First-principles data

- gaseous PbBr3, name: lead tribromide: ωB97X-D3(BJ) Hirshfeld charge q(Pb) 0.47 e, Hirshfeld charge on each Br atom -0.16 e, unpaired spin population on lead from Hirshfeld analysis 0.34, integrated spin density on each Br atom (Hirshfeld partitioning) 0.22
- gaseous PbO2⁻, doublet, anion of: lead dioxide: ωB97X-D3(BJ) Hirshfeld charge q(Pb) 0.12 e, minimum Hirshfeld atomic charge q(O) -0.67 e, maximum Hirshfeld partial charge among the O atoms -0.45 e, unpaired spin population on lead from Hirshfeld analysis 0.02, minimum stockholder (Hirshfeld) spin population at an individual O atom 0.04, highest O Hirshfeld spin population 0.94
- gaseous PbI3⁺, singlet, rearranged, cation of: lead triiodide: ωB97X-D3(BJ) Hirshfeld charge q(Pb) 0.55 e, minimum Hirshfeld atomic charge q(I) -0.06 e, maximum Hirshfeld partial charge among the I atoms 0.26 e
- gaseous PbH⁺, singlet, cation of: lead monohydride: ωB97X-D3(BJ) Hirshfeld charge q(Pb) 1.08 e, Hirshfeld charge q(H) -0.08 e
- gaseous Pb(OH)4⁺, doublet, cation of: tetrahydroxolead: ωB97X-D3(BJ) Hirshfeld charge q(Pb) 0.98 e, minimum Hirshfeld charge of any OH ligand -0.07 e, maximum Hirshfeld group charge q(OH) of an individual hydroxo ligand 0.26 e, unpaired spin population on lead from Hirshfeld analysis 0.02, minimum Hirshfeld N_α − N_β for one hydroxo ligand 0.00, maximum Hirshfeld spin population on a single hydroxo ligand 0.98
- gaseous PbBr⁺, singlet, cation of: lead monobromide: ωB97X-D3(BJ) Hirshfeld charge q(Pb) 1.02 e, Hirshfeld charge q(Br) -0.02 e
- gaseous Pb(OH)4, name: tetrahydroxolead: ωB97X-D3(BJ) Hirshfeld charge q(Pb) 0.82 e, Hirshfeld charge on each OH ligand -0.20 e
- gaseous PbBr, name: lead monobromide: ωB97X-D3(BJ) Hirshfeld charge q(Pb) 0.28 e, Hirshfeld charge q(Br) -0.28 e, unpaired spin population on lead from Hirshfeld analysis 0.93, unpaired spin population on bromine from Hirshfeld analysis 0.07